DFT results

Mg5Cd3Te8 [R3m] / BEEF-vdW (remark: doubtful: it includes the strain energy of another functional's geometry) / E_f -0.72 eV per atom
IrCuAl2 [Cmme], at 6 GPa / MN15-L / near-Fermi-level density of states (DOS, window half-width ≈ 0.2 eV) 0.073 states/eV per atom
Ag10TiHf [I4/mmm], +1% uniaxial deformation along [001], cell otherwise fixed / HSE / calculated Eg 0.00 eV
In6Sn3Te11Se [Cm] / TASK / near-Fermi-level density of states (DOS, window half-width ≈ 0.4 eV) 0.203 states/eV per atom